First-principles data

* IrSn4 (P4/nbm), (100) surface, 9.5 Å film: DFT-r2SCAN (remark: doubtful) density of states N(E) averaged over approximately EF ± 0.2 eV 0.605 states/eV per atom
* (1 0 0) Mg8Pd2Sn3 surface (Cmmm), 13.0 Å film: OFR2 (remark: doubtful) density of states N(E) averaged over approximately EF ± 0.2 eV 0.345 states/eV per atom
* PtTa2S2Se4 (C2/m), sheet, 1 layer: rev-vdW-DF2 density of states N(E) averaged over approximately EF ± 0.2 eV 0.170 states/eV per atom
* TaTi2SiC4 (P3m1), (11-20) surface, 4.9 Å film: DFT-PBEsol density of states N(E) averaged over approximately EF ± 0.2 eV 0.215 states/eV per atom
* LuAu4 (I4/m), (101) surface, 10.5 Å film: DFT-HSE06 density of states N(E) averaged over approximately EF ± 0.2 eV 0.282 states/eV per atom
* Mo3ReS10W (Cm), nanosheet, 2 layers: r2SCAN+D3(BJ) density of states N(E) averaged over approximately EF ± 0.2 eV 0.304 states/eV per atom
* (1 0 0) In3Mg8 surface (C2/m), 4.8 Å film: DFT (LDA) (remark: doubtful) density of states N(E) averaged over approximately EF ± 0.2 eV 0.456 states/eV per atom
* YScSb (P4/nmm), (100) surface, 4.3 Å film: DFT (LDA) density of states N(E) averaged over approximately EF ± 0.2 eV 1.847 states/eV per atom
* UBiTe (P4/nmm), (001) surface, 8.9 Å film: DFT (LDA) density of states N(E) averaged over approximately EF ± 0.2 eV 3.428 states/eV per atom, electron spin polarization in an energy window around EF 92.71 %, largest atomic spin magnetic moment 2.439 μB
* (11-20) NiAs-type ScTe surface, 10.1 Å film: DFT-r2SCAN density of states N(E) averaged over approximately EF ± 0.2 eV 0.757 states/eV per atom
* ZrNi2Sn (P63/mmc), (10-10) surface, 11.0 Å film: HSEsol density of states N(E) averaged over approximately EF ± 0.2 eV 0.502 states/eV per atom
* Heusler MgNi2In (Fm-3m): DFT-PBEsol density of states N(E) averaged over approximately EF ± 0.2 eV 0.584 states/eV per atom, average Fermi velocity 5.829 10⁵ m/s
* Rh3TaTi2 (P4/mmm): DFT-r2SCAN density of states N(E) averaged over approximately EF ± 0.2 eV 0.943 states/eV per atom
* Ti4GaC2S (P-6m2), (11-20) surface, 6.2 Å film: r2SCAN+D3(BJ)-ATM density of states N(E) averaged over approximately EF ± 0.2 eV 0.515 states/eV per atom
* WPt2Ni (I4/mmm), (100) surface, 5.7 Å film: DFT-PBEsol density of states N(E) averaged over approximately EF ± 0.2 eV 1.133 states/eV per atom
* TiW2Mn (P4/nmm): v2-sregTM density of states N(E) averaged over approximately EF ± 0.2 eV 0.539 states/eV per atom